Computed values

When Mn3Ga2Si [Cmmm, no. 65] (with the lattice vectors of Mn3Al2Si) is calculated with r²SCAN, the DOS near EF (about ±0.2 eV) is 0.422 states/eV per atom, the spin polarisation in the vicinity of the Fermi level is -19.94 %, the Hill shear modulus is 77.66 GPa, the E_Hill is 195.3 GPa, the largest single-site spin moment (m_max) is 2.751 μ_B and the νH is 0.257.
We ran r2SCAN+SOC on Pt2PbSi2 [P6_3/mmc, no. 194] and found that its DOS near EF (about ±0.2 eV) is 0.308 states/eV per atom.
When Sn2CdBi2 [I4/mmm, no. 139] is calculated with r²SCAN, the DOS near EF (about ±0.2 eV) is 0.506 states/eV per atom.
We ran optB86b-vdW on Nb2Co3Al [P4/mmm, no. 123] and found that its DOS near EF (about ±0.2 eV) is 0.886 states/eV per atom.
We ran HSE on hexagonal tungsten carbide [P-6m2, no. 187] ((11-20) plane strained biaxially by -0.75%) and found that its DOS near EF (about ±0.2 eV) is 0.093 states/eV per atom, its elastic strain energy is 3.690 meV per atom and its mean biaxial stress (tension positive) is -7.662 GPa.
We ran HSE on ScCrW4 [Cm] and found that its DOS near EF (about ±0.2 eV) is 0.545 states/eV per atom.
We ran r2SCAN-L on Zr3Pd5 [P4/mmm, no. 123] (+0.75% strain applied along the [110] axis) and found that its DOS near EF (about ±0.2 eV) is 0.554 states/eV per atom.
When Sb4SSe5 [C2/m] (-3.6% biaxial strain in the (001) plane, other dimensions held) is calculated with HSE, the DOS near EF (about ±0.2 eV) is 0.080 states/eV per atom.